First-principles data

| crystal | symmetry | theory | result |
|---|---|---|---|
| AgBiOTe | P4/nmm, no. 129 | r²SCAN | mn* parallel to the (001) plane 0.13 m0; electron effective mass along the c axis 5.1 m0 |
| Ba3PtAl10O20 | C2/m, no. 12 | r²SCAN | effective mass of electrons at an angle of 3° to the crystallographic a axis 48 m0 |
| Sr3GeP4 | Pnma | r2SCAN+rVV10 | electron effective mass along [010] 0.15 m0; electron effective mass me* along the a direction 3.3 m0; electron effective mass along the c axis 5.0 m0 |
| Na3PaNp2N6 | C2/m, no. 12 | r²SCAN | electron effective mass along a direction 19° from [101] 3.2 m0; electron effective mass along [010] 4.6 m0; electron effective mass along a direction 20° from [10−1] 16 m0 |
| Cs2WSe4 | Pnma, no. 62 | r2SCAN+rVV10 | electron effective mass along [010] 0.88 m0; electron effective mass me* along the a direction 1.6 m0; electron effective mass along the c axis 1.8 m0 |
| CsCuGaF6 | Imma, no. 74 | r²SCAN | electron effective mass me* along the a direction 4.8 m0; electron effective mass along [010] 38 m0; electron effective mass along the c axis 45 m0 |
| Sr3ZnTa2O9 (strontium zinc tantalate) | P-3m1, no. 164 | r²SCAN | mn* parallel to the (001) plane 0.76 m0; electron effective mass along the c axis 1.2 m0 |
| La2WO6 | P212121, no. 19 | r²SCAN | electron effective mass along [010] 2.2 m0; electron effective mass me* along the a direction 3.5 m0; electron effective mass along the c axis 6.7 m0 |
| Na3LiTeO5 | P-1 | r²SCAN | electron effective mass along a direction 25° from [01−1] 0.44 m0; electron effective mass along a direction 9° from [1−1−1] 0.51 m0; effective mass of electrons at an angle of 17° to the crystallographic a axis 0.58 m0 |
| K6GaAs3 | P21/m, no. 11 | r2SCAN+rVV10 | effective mass of electrons at an angle of 15° to the crystallographic a axis 0.18 m0; electron effective mass at 15° from the normal to the ab plane 0.20 m0; electron effective mass along [010] 0.44 m0 |
| Ba3O2At2 | C2/m | r2SCAN+rVV10 | electron effective mass along [010] 0.44 m0; electron mass 4° off the c-axis 0.67 m0; conduction-band effective mass 4° off the bc-plane normal 1.4 m0 |
| Zn2SnSe4 | I-42m | r2SCAN+rVV10 | mn* parallel to the (001) plane 0.18 m0; electron effective mass along the c axis 0.26 m0 |
| matlockite-type strontium fluoride iodide | - | r2SCAN+rVV10 | mn* parallel to the (001) plane 0.58 m0; electron effective mass along the c axis 0.69 m0 |
| Na3Eu(CO3)3 | Ama2, no. 40 | r²SCAN | electron effective mass along [010] 19 m0; electron effective mass me* along the a direction 20 m0; electron effective mass along the c axis 42 m0 |
| CsLiNpBr6 | P-31c, no. 163 | r2SCAN+rVV10 | mn* parallel to the (001) plane 27 m0 |
| C7H12O2 | P21, no. 4 | r2SCAN+rVV10 | electron effective mass along [010] 3.9 m0; electron effective mass me* along the a direction 14 m0 |